Computed values

PBE0-D3(BJ) run on gas-phase reaction GeCl3(OH) → GeCl2(OH) + Cl finished: bond dissociation enthalpy at 298 K = 371.7 kJ/mol, reaction entropy change at 298 K, 1 bar = 142 J/(mol K)
ωB97M-V//PBE0-D3(BJ) run on gas-phase reaction PF5 → PF4 + F finished: bond dissociation enthalpy at 298 K = 541.9 kJ/mol, reaction free energy at 298 K and 1 bar = 494 kJ/mol, reaction free energy at 500 K and 1 bar = 461 kJ/mol, reaction free energy at 700 K and 1 bar = 428 kJ/mol
PBE0-D3(BJ) run on gas-phase reaction Fe(C4H6)(CO)3 → Fe(CO)3 + butadiene, C4H6: butadiene (remark: not checked against measurements) finished: bond dissociation enthalpy at 298 K = 227.3 kJ/mol, reaction entropy change at 298 K, 1 bar = 223 J/(mol K)
r²SCAN-D4//PBE0-D3(BJ) run on gas-phase reaction TiCl3(NH2) → TiCl2(NH2) + Cl finished: bond dissociation enthalpy at 298 K = 415.0 kJ/mol
r²SCAN-D4//PBE0-D3(BJ) run on gas-phase reaction NHCl2 → NCl2 + H (remark: not checked against measurements) finished: bond dissociation enthalpy at 298 K = 305.6 kJ/mol
r²SCAN-D4//PBE0-D3(BJ) run on gas-phase reaction ZnMe(NHMe) → ZnMe + NHMe (remark: not checked against measurements) finished: bond dissociation enthalpy at 298 K = 295.4 kJ/mol
ωB97M(2)//PBE0-D3(BJ) run on the gas-phase reaction GeMe3(iPr-amd) → GeMe3 + iPr-amd, iPr-amd: N,N'-diisopropylacetamidinato (remark: not checked against measurements) finished: bond dissociation enthalpy at 298 K = 328.1 kJ/mol
CCSD(T)//PBE0-D3(BJ) run on gas-phase reaction GaMe2(CF3) → GaMe(CF3) + Me (remark: not checked against measurements) finished: bond dissociation enthalpy at 298 K = 325.0 kJ/mol
CCSD(T)//PBE0-D3(BJ) run on gas-phase reaction BMe2(vinyl) → BMe2 + vinyl (remark: not checked against measurements) finished: bond dissociation enthalpy at 298 K = 474.8 kJ/mol
PBE0-D3(BJ) run on the gas-phase reaction Al(SiCl3)Cl2 → AlCl2 + SiCl3 (remark: not checked against measurements) finished: bond dissociation enthalpy at 298 K = 278.5 kJ/mol, reaction entropy change at 298 K, 1 bar = 159 J/(mol K)
r²SCAN-D4//PBE0-D3(BJ) run on gas-phase reaction Al(guan)3 → Al(guan)2 + guan, guan: N,N'-diisopropyl-2-dimethylamidoguanidinato (remark: not checked against measurements) finished: bond dissociation enthalpy at 298 K = 396.9 kJ/mol
CCSD(T)//PBE0-D3(BJ) run on gas-phase reaction GaEt2 → GaEt + Et (remark: not checked against measurements) finished: bond dissociation enthalpy at 298 K = 117.3 kJ/mol
r²SCAN-D4//PBE0-D3(BJ) run on gas-phase reaction ZnEt2(SMe2) → ZnEt2 + Me2S (remark: not checked against measurements) finished: bond dissociation enthalpy at 298 K = 31.0 kJ/mol
PBE0-D3(BJ) run on gas-phase reaction Mg(acac)2(OH2) → Mg(acac)2 + H2O, acac: acetylacetonato (remark: not checked against measurements) finished: bond dissociation enthalpy at 298 K = 38.1 kJ/mol, reaction entropy change at 298 K, 1 bar = 117 J/(mol K)
CCSD(T)//PBE0-D3(BJ) run on gas-phase reaction AlH2(OMe) → AlH(OMe) + H (remark: not checked against measurements) finished: bond dissociation enthalpy at 298 K = 355.5 kJ/mol
PBE0-D3(BJ) run on the gas-phase reaction Ag(EtCp) → Ag + EtCp (remark: not checked against measurements) finished: bond dissociation enthalpy at 298 K = 132.0 kJ/mol, reaction entropy change at 298 K, 1 bar = 121 J/(mol K)